DFT results

| Formula | System | Functional | Remark | Solution energy (taking up HF and NH3 and giving off H2O) [eV per N] | Magnitude of the change on doping in the vacuum-level step [eV] |
|---|---|---|---|---|---|
| free-standing ZrO2 slab (parent phase: tetragonal P42/nmc, orientation: (101), cation layers: 6) | indexed on a 3.6 × 3.6 × 5.2 Å cell, bare, doped with 1 N for O and 1 F for O per 45 Å² cell, dopants in the middle layers | r²SCAN+rVV10 | not checked against measurements | 1.878 | 0.19 |